Simulation summary

A neutral oxygen-site vacancy (site 3 of 8) in BiTeO4 (Cc, No. 9) (24-atom supercell) was studied in r2SCAN meta-GGA, where its largest host-atom relaxation distance equals 0.444 angstrom.